O3 adsorbate on a bare β-Mo2N(001) slab, coverage 0.69 per nm², intact | rev-vdW-DF2 (remark: the same calculation in r2SCAN+rVV10 missed its lab check; the surface is metastable, as it has a lower form; at best metastable, as a reacted form is lower in r2SCAN+rVV10) | electronic adsorption energy ΔE_ads, exothermic negative: -4.84 eV
monoclinic zirconium oxide, Zr-site Pt | HSE06 hybrid DFT | dNN(Pt–O) at q = -2: 1.97 Å | off-center displacement of Pt (charge state -2): 0.86 Å | dNN(Pt–O) at q = -4: 1.92 Å | off-center displacement of Pt (charge state -4): 1.43 Å
the reaction cyclo[C(CH(CH3)2)CHCC(CH3)(O)CHCH]* → cyclo[C(CH(CH2)(CH3))CHCC(CH3)(O)CHCH]* + H* on Ru(10-15) | harmonic transition-state theory on optB88-vdW//rev-vdW-DF2 (remark: the same calculation in rev-vdW-DF2 missed its lab check on barriers) | base-10 logarithm of the forward reaction rate constant in s⁻¹ at 200 °C: 9.6 | base-10 logarithm of the forward reaction rate constant in s⁻¹ at 300 °C: 10.2 | base-10 logarithm of the forward reaction rate constant in s⁻¹ at 400 °C: 10.6 | base-10 logarithm of the per-site reverse rate constant in s⁻¹ at 300 °C and unit coverages: 6.1
Ti(N(CH3)2)4 adsorbed on Si/Ti-terminated C54-TiSi2(131) (axes a < b < c) | optB88-vdW//rev-vdW-DF2 (remark: the same calculation in rev-vdW-DF2 missed its lab check on binding energies; some starts fell apart, so it may be short-lived) | free energy of adsorption with harmonic vibrational contributions at 200 °C and 10 Pa: -0.85 eV | free energy of adsorption with harmonic vibrational contributions at 300 °C and 10 Pa: -0.44 eV | free energy of adsorption with harmonic vibrational contributions at 400 °C and 10 Pa: -0.04 eV
Ti–Ga pair (neutral atoms, isolated), lowest electronic state found, classical scattering by the repulsive part of the potential, Ga striking Ti at rest, by laboratory energy | scalar-relativistic r2SCAN (remark: not checked against measurements) | elastic stopping cross section at 246 eV: 427 eV Å² | elastic stopping cross section at 737 eV: 760 eV Å² | elastic stopping cross section at 2457 eV: 1280 eV Å² | elastic stopping cross section at 7370 eV: 1970 eV Å²
a-Ta2O5 with a surface OH coverage of 4.7 per nm², reaction [C2H5O]* + HfCl4 → Cl* + [C2H5O]HfCl3 at a full inhibitor layer of ethanol (bound by EtOH + OH* → C2H5O* + H2O; 4.7 per nm²), 1.27 nm² cell, gas at 10 Pa | transition-state theory on ωB97M-V//r2SCAN+rVV10 (remark: not checked against measurements; from a constrained structure, not a true saddle; in the adsorbed product the ligand only bridges to the surface; one patch of a glass that a learned potential made; the products lie above the transition state; the slab has a lower form; the top may be a constrained point on the way into the layer; with estimated vibrations) | log10 of the net turnover frequency in s⁻¹ at 150 °C, neglecting competing reactions: 2.9 | log10 of the net turnover frequency in s⁻¹ at 250 °C, neglecting competing reactions: 2.3 | log10 of the net turnover frequency in s⁻¹ at 350 °C, neglecting competing reactions: 1.8
Se–W pair (neutral atoms, isolated), lowest electronic state found, relative to the separate atoms | scalar-relativistic Hartree-Fock (remark: not checked against measurements) | interaction potential at an internuclear distance of 0.35 Å: 8624.0 eV | interaction potential at an internuclear distance of 0.4 Å: 5875.5 eV | interaction potential at an internuclear distance of 0.45 Å: 4140.9 eV | interaction potential at an internuclear distance of 0.5 Å: 2978.0 eV | interaction potential at an internuclear distance of 0.6 Å: 1559.0 eV | interaction potential at an internuclear distance of 0.7 Å: 863.9 eV
the reaction BH2N(C(CH3)(NCH3))(CH3)* → Me-amd* + BH2* on Rh(111), Me-amd: N,N'-dimethylacetamidinate | r2SCAN+rVV10//rev-vdW-DF2 (remark: the same calculation in rev-vdW-DF2 missed its lab check; the slab's lower magnetic state isn't used) | energy barrier for the surface reaction from the adsorbed initial state: 0.86 eV | TS energy vs. gas-phase reactant: -2.55 eV
anatase-phase TiO2 with 1 Ti replaced by Y and 1 O replaced by Cl in a cell of 8 formula units, lowest arrangement found, stress-free, space group P1, the ideal anatase cell's axes a ≤ b | DFT (PBEsol) (remark: not checked against measurements; functionals give different space groups; includes local shifts around the defects) | average a-axis polar displacement of titanium atoms: 0.052 Å | avg. Ti polar shift ∥ b: 0.015 Å | polar displacement parallel to c averaged over titanium sites: 0.013 Å
hydroxylated α-cristobalite SiO2(101) with 4.9 single silanols per nm², reaction O-HfI3* + H2O → O-HfI2(OH)* + HI (co-reactant's ligand exchange; following O-H* + HfI4 → O-HfI3* + HI; the grafted Hf is bonded to one O and one OH of the surface), 1.63 nm² cell | transition-state theory on rev-vdW-DF2//r2SCAN+rVV10 (remark: r2SCAN+rVV10 missed its lab check on barriers; the products lie above the transition state) | decadic logarithm of the rate per available site in 1/s, from the gas phase over the barrier, at 1 Torr and 200 °C: 4.3 | decadic logarithm of the rate per available site in 1/s, from the gas phase over the barrier, at 1 Torr and 300 °C: 4.0 | decadic logarithm of the rate per available site in 1/s, from the gas phase over the barrier, at 1 Torr and 400 °C: 3.8 | lg(k/s⁻¹), adsorbed state → TS, at 100 °C: 2.6 | lg(k/s⁻¹), adsorbed state → TS, at 200 °C: 4.8 | lg(k/s⁻¹), adsorbed state → TS, at 300 °C: 6.3
H-covered Si(001)-2×1 with unrebonded SB steps, reaction BH3(g) + H* → BH2* + H2(g) (exchange with a surface group; the two bonds swap partners) at a surface Si atom at a step's edge, 4.73 nm² cell | r2SCAN+rVV10 (remark: not checked against measurements) | adsorption energy before reaction (negative if bound): -0.84 eV | reaction energy from separated reactants to separated products: -0.09 eV | energy of the adsorbed products relative to the separated reactants, before desorption: -0.11 eV | desorption energy of the gaseous product: 0.02 eV
polar orthorhombic (Pca21) HfO2 with Mg on 3.12% of the cation sites and compensating vacancies on 1.56% of the O sites, (001) film at -3% biaxial strain, one quasi-random Hf31MgO63 cell, single domain, axis 1 the long one and 3 along the polarization as counted from fluorite | DFT-LDA (remark: not checked against measurements) | C11: 489 GPa | C22: 411 GPa | C33: 453 GPa | C23: 173 GPa | C13: 166 GPa | C12: 236 GPa